According to GW (G0W0@r²SCAN), tetragonal Mg<sub>2</sub>HgZn<sub>2</sub>Se<sub>5</sub> (I-4m2) has a theoretical smallest direct band-gap energy E<sub>g</sub>,dir of 2.23 eV, a Z(VBM) of 0.77, a quasiparticle residue at the bottom of the conduction band of 0.80, a theoretical band gap including spin-orbit coupling of 2.14 eV and a theoretical minimum vertical band gap in the presence of SOC of 2.14 eV. At the hybrid DFT (HSE06) level, monoclinic Cu<sub>3</sub>Cr(PO<sub>4</sub>)<sub>4</sub> (Pm) shows a theoretical smallest direct band-gap energy E<sub>g</sub>,dir of 1.52 eV. At the r²SCAN+U level, FrCoO2 (Cmcm) shows a theoretical smallest direct band-gap energy E<sub>g</sub>,dir of 2.32 eV and a theoretical band gap including spin-orbit coupling of 2.26 eV. At the hybrid DFT (HSE06) level, trigonal RbIrCdH<sub>6</sub> (P312) shows a theoretical smallest direct band-gap energy E<sub>g</sub>,dir of 4.28 eV, a theoretical band gap including spin-orbit coupling of 3.67 eV and a theoretical minimum vertical band gap in the presence of SOC of 3.89 eV. At the hybrid DFT (HSE06) level, triclinic Ag<sub>3</sub>Zr<sub>2</sub>F<sub>14</sub> (P-1) shows a theoretical smallest direct band-gap energy E<sub>g</sub>,dir of 2.92 eV. At the hybrid DFT (HSE06) level, FrTl2Cl3 (I4/mmm) shows a theoretical smallest direct band-gap energy E<sub>g</sub>,dir of 3.98 eV, a theoretical band gap including spin-orbit coupling of 3.72 eV and a theoretical minimum vertical band gap in the presence of SOC of 3.72 eV. At the hybrid DFT (HSE06) level, cubic CaCuBi (F-43m) shows a theoretical smallest direct band-gap energy E<sub>g</sub>,dir of 0.16 eV and a theoretical band gap including spin-orbit coupling of 0.00 eV. At the hybrid DFT (HSE06) level, hexagonal KNaS<sub>2</sub> (P-62m) shows a theoretical smallest direct band-gap energy E<sub>g</sub>,dir of 2.67 eV and a theoretical band gap including spin-orbit coupling of 2.22 eV.